Calculated properties

crystal  symmetry  case  functional  remark  result
Nb5V2  #166  -  WC  -  mean density of states in a window of roughly ±0.2 eV centred on EF 1.534 states/eV per atom
C8H6Se2  #14  on the lattice of C8H6S2  rVV10  without LO-TO splitting  highest-frequency Γ mode without LO–TO splitting 3176 1/cm
YCu2Sn2  P4/nmm  -  PET-OMat-S (machine-learned potential)  -  cell volume per atom 20.6 Å³ per atom
CdAl4P4S  #160  -  DFT (r2SCAN)  -  electron effective mass 0.35 m0
UNI  -  sheet  DFT (r2SCAN)  doubtful  mean density of states in a window of roughly ±0.2 eV centred on EF 0.574 states/eV per atom; spin polarisation in the vicinity of the Fermi level 100 %
AgAuAl2O4  #187  -  ωB97X  -  calculated energy gap 6.29 eV
CdHgZn4Te6  P3m1  -  DFT (r2SCAN)  -  heat of formation -0.48 eV per atom
NbMoCu3Al3  #25  -1.2% uniaxial strain along [001]  DFT-PBEsol  -  cell volume per atom 14.0 Å³ per atom